Computed values

Compound	Symmetry	Case	Method	Remark	Result
rutile TiO2	P42/mnm	Nb on Ti's site	r2SCAN	-	Bader charge of the Nb atom in charge state +1 2.92 e
Nb on W's site beside N on S's site in free-standing monolayer 2H-WS2	-	-	HSE06	such sites, shapes and spins missed their lab check	q<sub>Bader</sub>(Nb), charge state -2 1.79 e; N–W bond length to the nearest neighbor (q = -2) 1.99 Å; q<sub>Bader</sub>(N), charge state -2 -1.33 e